Within r2SCAN meta-GGA, a S dopant on a C site in zinc-blende silicon carbide (defect charge +1, spin magnetic moment 1 μB) (remark: sensitive to a small gap between the defect's levels) is found to have a direction-independent on-site spring constant k of sulfur of 19.1 eV/Å².